compound & system & method & remark & Si 2p binding-energy shift from the defect-free crystal in the initial-state approximation (average of 4 atoms 4.4 Å from the defect center) [eV] & Si 2p binding-energy shift from the defect-free crystal in the initial-state approximation (average of 3 atoms 4.6 Å from the defect center) [eV] & initial-state chemical shift of the silicon 2p binding energy for one atom 5.9 Å from the centre of the defect, referenced to the perfect lattice [eV] & Si 2p binding-energy shift from the defect-free crystal in the initial-state approximation (average of 2 atoms 6.1 Å from the defect center) [eV] \\
\hline
Si & substitutional Bi atom complexed with a Cl interstitial defect (Bi_Si–Cl_i), charge 0 & r²SCAN & such values missed their lab check; one k-point can split like atoms by about 0.3 eV; the frozen core may make Si's shifts 10 to 20% too large & 0.12 & 0.12 & -0.17 & -0.18 \\